Within GGA-PBEsol, a (11-20) slab of SrAgBi in No. 186 (d_slab = 9.8 Å) (remark: doubtful: the gap is so narrow that the bands may be crossed or inverted) is found to have a calculated band gap of 0.07 eV.
Within HSEsol, the (010) surface of Hf2NiSi2 in C2/m (7.7 Å film) is found to have a calculated band gap of 0.00 eV.
Within rev-vdW-DF2, a (100) slab of Ti3Ta in No. 44 (d_slab = 8.4 Å) is found to have a calculated band gap of 0.00 eV. In experiments on bulk Ti3Ta (phase not stated), the band gap is 0 eV (a metal, no gap).
Within HSE06 hybrid DFT, the (100) surface of PtAl3 in Pnma (10.2 Å film) is found to have a calculated band gap of 0.00 eV.
SnO in No. 29 was studied in HSE06 hybrid DFT, where its calculated band gap equals 2.26 eV. In the lab, SnO (P4/nmm) shows a band gap of 0.7 eV.
A (110) film of MgZr2Pt (about 12 Å thick, with In for the outermost Mg) was studied in HSE06 hybrid DFT, where its calculated band gap equals 0.00 eV.
A (100) slab of CaZnPtGe2 in No. 119 (d_slab = 8.3 Å) was studied in HSE06 hybrid DFT, where its calculated band gap equals 0.00 eV.
Within r²SCAN+D4, Rb2CaZn2Se4 in No. 12 is found to have a calculated band gap of 2.36 eV.
Within HSE06 hybrid DFT, a (001) slab of LiRuO3 in No. 11 (d_slab = 7.1 Å) is found to have a calculated band gap of 0.00 eV.
La2Sc2O4SeS in No. 38 was studied in HSE06 hybrid DFT, where its calculated band gap equals 3.35 eV.
CdClI in No. 11 was studied in HISS, where its calculated band gap equals 3.94 eV.
HfSc7As4 in No. 121 was studied in GGA-PBEsol, where its calculated band gap equals 0.00 eV.
Sr2TiPtO6 in No. 87 was studied in HSE06 hybrid DFT, where its calculated band gap equals 2.64 eV.
Within BLYP, BiTeS in No. 12 (remark: doubtful: the k-mesh, or the interpolation on it, may be too coarse) is found to have a calculated band gap of 0.00 eV.
Cu6InSn in No. 187 was studied in HISS, where its calculated band gap equals 0.00 eV.
Within MVS, Y4Sc2O9 in No. 14 is found to have a calculated band gap of 4.52 eV.
Within HSE06 hybrid DFT, a (110) slab of CaZr4Zn5 in No. 123 (d_slab = 4.7 Å) is found to have a calculated band gap of 0.00 eV.
A (001) thin film of YScSb2 (around 8 Å thick, {110} surface in the parent cubic setting, substitutional P on the outermost Sb sites) was studied in PBEsol+SOC, where its calculated band gap equals 0.00 eV.
SnGe5Si2 in No. 82 was studied in r²SCANh, where its calculated band gap equals 0.84 eV.
Within HSE06 hybrid DFT, the (001) surface of Zr2Ti4MoN7 in C2/m (13.5 Å film) is found to have a calculated band gap of 0.00 eV.
Mg4STe3 in No. 8 was studied in r²SCAN0, where its calculated band gap equals 3.60 eV.
A (010) slab of La2ZnIrO6 in No. 14 (d_slab = 8.6 Å) was studied in HSE06 hybrid DFT, where its calculated band gap equals 1.56 eV.
A (100) slab of In3Se2 in No. 43 (d_slab = 9.1 Å) was studied in HSE06 hybrid DFT, where its calculated band gap equals 0.00 eV.
A (11-20) thin film of SrAl2H2 (t ≈ 14 Å, outermost H atoms replaced with F) was studied in GGA-PBEsol, where its calculated band gap equals 0.00 eV.
Within HSE06+D3, CuC4N2H4Cl2 in No. 12 is found to have a calculated band gap of 2.94 eV.
The (001) surface of Au5In2 in C2/c (3.8 Å film) was studied in GGA-PBEsol, where its calculated band gap equals 0.00 eV.
Within r²SCAN+SOC, a (101) slab of Ta5Cu4Ge4 in No. 87 (d_slab = 6.9 Å) is found to have a calculated band gap of 0.00 eV.
Within HSE06+D3(BJ), NbReSe4 in No. 6 is found to have a calculated band gap of 1.12 eV.
A (001) slab of Ni4Al in No. 74 (d_slab = 11.9 Å) was studied in HSE06 hybrid DFT, where its calculated band gap equals 0.00 eV.
Within HSE06 hybrid DFT, the (110) surface of Zr4CN3 in P4/mmm (6.9 Å film) is found to have a calculated band gap of 0.00 eV.
AuInTe2 in No. 49 was studied in PBEsol+D4 (remark: doubtful: it relaxed to a cell whose proportions differ from the given one's by over 8%), where its calculated band gap equals 0.00 eV.
Pt2Co4Ni3IrAl10 in No. 8 was studied in r2SCAN meta-GGA, where its calculated band gap equals 0.00 eV.